| crystal | system | method | remark | N$_{broken}$ (slab bonds, final) |
|---|---|---|---|---|
| bare m-HfO$_{2}$($\bar{1}$11) surface | one impact of a neutral 25 eV Ar atom, impact at θ$_{i}$ = 30°, aimed 0.55 Å off Hf lying 1.2 Å below the top and 1.68 Å off O lying 0.6 Å below the top, slab held at 0 K | r²SCAN molecular dynamics | not checked against measurements; one trajectory, not a mean | 0.00 |